r2SCAN+rVV10 gives NO adsorbate on non-crystalline InGaZnO4 with an areal density of 6.9 OH groups per nm² (coverage 0.86 per nm², intact) (remark: one small patch, and a learned potential made the glass; the surface is metastable, as it has a lower form) a smallest interatomic distance between non-bonded adsorbate N and surface Ga atoms of 2.79 Å and a largest change in nitrogen-oxygen bond length on adsorption of 0.007 Å.